First-principles data

| compound | symmetry | theory | result |
|---|---|---|---|
| Y2Si3As4O3 | P-421m | SevenNet-0 (machine-learned potential) | elastic constant C44 18.48 GPa; Poisson's ratio (Hill average) 0.366; longitudinal speed of sound in a polycrystal 4.417 km/s; transverse speed of sound in a polycrystal 2.030 km/s; elastic Debye temperature 248.3 K |
| S3Se2TeZn6 | P3m1 | PET-MAD-S 1.6 (machine-learned potential) | elastic constant C44 25.52 GPa |
| ZnGeN2 (zinc germanium dinitride) | R3m | PBE+D3(BJ) | elastic constant C44 68.49 GPa |
| Cd4HgTe5 | I-4 | MACE-MPA-0 (machine-learned potential) | elastic constant C44 18.11 GPa |